DFT results

We ran PBE+D3(BJ) on Be2SiGeAs4 [I-4] (remark: doubtful: it includes the strain energy of another functional's geometry) and found that its mixing energy relative to BeGeAs2 and BeSiAs2 in the I-42d structure is 0.822 meV/atom.